DFT results

Q: What does WC give for ordered In₀.₂₅Al₀.₂₅Ga₀.₅As (space group Amm2, orthorhombic)?
A: The energy relative to the composition-weighted average of InAl₃As₄ and InGa₃As₄ in their Amm2 forms is 3.172 meV atom⁻¹.